Crystal  Space group  Case  Theory  Atomic volume [Å3/atom]
CrTiCN  No. 8  [010] axis strained uniaxially by +2.4%  LAK  9.8
K-Y-Ag compound KYAg8  No. 12  -3% isotropic strain within the (001) plane  MACE-MPA-0 (machine-learned potential)  23.0
PdNiGeSi  No. 6  -  PBEsol  13.8
ordered Cd0.5Zn0.5Se0.5Te0.5  No. 156  -  RPBE  31.9
HfMoO5 (hafnium molybdenum oxide)  No. 5  at 4 GPa  PBE  12.1
ordered Ge0.9375Si0.0625  No. 6  at 1 GPa  GFN1-xTB (tight binding)  23.9
AgCuAs2S2  Pmn21  -1.5% uniaxial strain along [100]  PET-OMAD-S (machine-learned potential)  20.6
ordered Ge0.5Si0.5O2  No. 5  at 6 GPa  rigid-ion Morse (force field)  13.7